DFT results

crystal & case & method & remark & log10 of k in 1/s for the activated step at a temperature of 100 °C & log10 of k in 1/s for the activated step at a temperature of 200 °C & log10 of k in 1/s for the activated step at a temperature of 300 °C & log10 of k in 1/s for the activated step at a temperature of 400 °C \\
\hline
amorphous SiO$_{2}$ with a surface OH concentration of 4.1 per nm² & reaction O-H* + O-Fe(C5H5)* → (O)2Fe* + CpH (later ligand exchange; following O-H* + FeCp2 → O-Fe(C5H5)* + CpH; the grafted Fe is bonded to one O and one OH of the surface), 1.45 nm² supercell & transition-state theory on ωB97M-V//r2SCAN+rVV10 & r2SCAN+rVV10 missed its lab check on barriers; a spin crossing wasn't calculated; a structure isn't fully relaxed; its electronic state is in doubt; may be largely strain; one patch of a glass that a learned potential made; the path was followed in a higher electronic state & -13.4 & -8.0 & -4.5 & -2.0 \\